Simulation summary

| Compound | System | Theory | Remark | Al 2p3/2 core-level binding energy (CLBE, from the surface's pre-adsorption vacuum level, aligned to one measured peak) [eV] |
|---|---|---|---|---|
| clean α-Al₂O₃(11̄02) slab | surface Al atom (bonded to 5 O, and to O of the adsorbate; 0.2 Å below the adsorbate-free surface's top heavy atom; Al-O 1.78 to 2.03 Å, Al-adsorbate O 1.81 Å) beside reacted acetylacetone (enol) (split into C5H7O2 (on Al) and H (on O)), coverage 0.82 per nm² | PBEsol ΔSCF on r2SCAN+rVV10 geometries | its calibration, in a metal, may not carry over; other products may be lower | 79.26 |